Formula, Space group, System, Functional, Result
TiTa2Mo, Fm-3m, -, LAK, electronic density of states near the Fermi level (within about 0.4 eV) 1.279 states/eV per atom
Ti2FeAuCo2Al2, P-4m2, "(001) in-plane biaxial strain of +1.5%, no out-of-plane cell relaxation", DFT (r2SCAN), electronic density of states near the Fermi level (within about 0.4 eV) 0.444 states/eV per atom; near-EF spin polarization 6.94 %; largest atomic spin magnetic moment 1.516 Bohr magnetons